Simulation summary

Q: What does HSE06 (relaxed in HSE06) give for interstitial O in amorphous In-Zn oxide (In:Zn = 5:1) (at a site where it rests at charge 0 as a peroxide ion, with O bonded to In at 2.26 Å, In at 2.33 Å, and O bonded to Zn at 2.06 Å, In at 2.29 Å, In at 2.36 Å) (remark: a learned potential made the glass; not checked against measurements, and a related check on crystals missed; the RPA puts such levels lower in energy; one site in one model)?
A: The transition level ε(-2/0) measured down from the CBM is 0.45 eV.

Task: estimate the DD-PBE0 result for self-trapped holes (peroxide, charge state +2) in amorphous In-Ga-O (In:Ga = 2:1) (on atoms within a few Å of an O site at the top of the valence band, originally bonded to Ga at 1.94 Å, In at 2.14 Å, In at 2.14 Å) (remark: a learned potential made the glass; not checked against measurements, and a related check on crystals missed; one site in one model).
Answer: transition level ε(0/+2) measured down from the CBM 1.57 eV and transition level ε(0/+2) measured from the VBM 1.64 eV

Q: What does HSE06 give for substitutional N at the O site in low-density amorphous InGaZnO4 (ρ = 5.53 g/cm³) (at an O site originally bonded to Zn at 1.96 Å, In at 2.05 Å, In at 2.07 Å) (remark: a learned potential made the glass; not checked against measurements, and a related check on crystals missed; a single hole may be bound too weakly; one site in one model; includes a lasting rearrangement of the glass)?
A: The transition level ε(0/+1) measured down from the CBM is 1.55 eV and the transition level ε(0/+1) measured from the VBM is 0.82 eV.

Q: What does HSE06 (relaxed in HSE06) give for O vacancy in amorphous In–Ga–Zn–O with a cation ratio In:Ga:Zn of 3:1:2 (168-atom sample no. 4) (remark: a learned potential made the glass; not checked against measurements; the RPA puts such levels lower in energy; corrected for the glass's own relaxation)?
A: The E_CBM − ε(+2/0), each charge state in its own ground-state site is -0.23 eV.

Q: What does r2SCAN give for N occupying the oxygen site in amorphous 1:1:2 In-Ga-Zn oxide (at an O site originally bonded to Zn at 1.92 Å, Zn at 1.95 Å, In at 2.11 Å) (remark: a learned potential made the glass; not checked against measurements, and a related check on crystals missed; the RPA puts such levels lower in energy; one site in one model; includes a lasting rearrangement of the glass)?
A: The transition level ε(-1/+1) measured down from the CBM is 0.35 eV.

Q: What does HSE06 give for self-trapped holes (a peroxide at charge +2) in amorphous In-Ga-Zn oxide (In:Ga:Zn = 4:1:1) (on atoms within a few Å of an O site at the top of the valence band, originally bonded to Zn at 1.91 Å, Zn at 1.91 Å, In at 2.12 Å) (remark: a learned potential made the glass; not checked against measurements, and a related check on crystals missed; one site in one model)?
A: The transition level ε(0/+2) measured down from the CBM is 1.26 eV and the transition level ε(0/+2) measured from the VBM is 0.89 eV.

Task: estimate the HSE06 result for F occupying the oxygen site in amorphous 10:1:1 In-Ga-Zn oxide (at an O site originally bonded to Zn at 2.03 Å, In at 2.13 Å, In at 2.16 Å, In at 2.37 Å) (remark: a learned potential made the glass; not checked against measurements; one site in one model).
Answer: transition level ε(-1/+1) measured down from the CBM -0.67 eV

Q: What does DD-PBE0 give for the N_O defect in a-In-Zn-O (In/Zn = 1/1) (at an O site originally bonded to In at 2.08 Å, In at 2.09 Å, In at 2.26 Å, In at 2.33 Å) (remark: a learned potential made the glass; not checked against measurements, and a related check on crystals missed; one site in one model; includes a lasting rearrangement of the glass)?
A: The transition level ε(-1/+1) measured down from the CBM is 0.95 eV and the transition level ε(-1/+1) measured from the VBM is 1.65 eV.